{"compound": "clean Si(001)-(2×1)", "system": "reaction Al (second layer) + Si (top layer) → Al (top layer) + Si (second layer) (direct exchange between the top two layers; the two bonded atoms swap places directly, with no adatom or vacancy to help), surface cell area 2.36 nm²", "method": "r2SCAN+rVV10", "remark": "not checked against measurements", "activation barrier [eV]": 1.52, "reverse barrier (from an intermediate) [eV]": 1.91}